## HfSiO4 with an amorphous structure, reaction Hf-O + HCl → Hf-Cl + H-O of one molecule with one Hf-O bond, at one 1.95 Å bond picked for a low product, with the attacked Hf bonded to 6 O, and the leaving O to 2 Hf at an angle of 107° to the bond, in the product
r2SCAN+rVV10 results
remark: a learned potential made the glass; other bonds change too; the molecule splits at another bond first; the attacked bond doesn't fully break
QTAIM charge of the attacked Hf center: 2.60 e
net Bader charge on the departing O: -1.32 e
QTAIM charge of the molecule's Cl atom: -0.67 e
QTAIM charge of the transferred H atom: 0.67 e